1. Ca₃Cu₄Si₂ (C2/m): optB86b-vdW (remark: doubtful: it includes the strain energy of another functional's geometry) formation enthalpy -0.30 eV per atom